Formula	Case	Functional	Remark	Result
elementary step HCOOH* → HCO* + OH* on Mo(110) at an O precoverage of 6.2 nm⁻²	surface cell area 1.12 nm²	harmonic transition-state theory on RPBE//rev-vdW-DF2	the layer rearranges into a higher form than its reference, and a lower one may exist; any barrier to entering the layer is left out	log10 of the reaction probability per collision from the gas (300 °C, if the layer doesn't block it) -5.8
the reaction HCOOH* → CHOH* + O* on Rh(211) precovered with 1.7 (MeCp) per nm²	1.78 nm² cell	harmonic transition-state theory on rev-vdW-DF2	this method missed its lab check on clean surfaces' barriers; the layer has a lower arrangement that the search missed; any barrier to entering the layer is left out	log10 of the reaction probability per collision from the gas (300 °C, if the layer doesn't block it) -3.0
reaction (CH3)2NNH2* → N(CH3)2* + NH2* on Ru(0001) precovered with 2.9 tmm per nm²	1.02 nm² cell, tmm: trimethylenemethane	harmonic transition-state theory on RPBE//rev-vdW-DF2	any barrier to entering the layer is left out; may be too fast, as any rise to the separated fragments isn't counted	log10 of the reaction probability per collision from the gas (300 °C, if the layer doesn't block it) -24.2
elementary step IrCl(CO)3* → IrCl(CO)2* + CO* on Ir(111) at an Al precoverage of 11.6 nm⁻²	surface cell area 1.03 nm²	harmonic transition-state theory on RPBE//rev-vdW-DF2	the search may have missed a lower arrangement of the layer; the path may rise further; only an estimate, as no saddle converged; may be too fast, as any rise to the separated fragments isn't counted; further bonds break past the saddle	log10 of the reaction probability per collision from the gas (300 °C) -10.8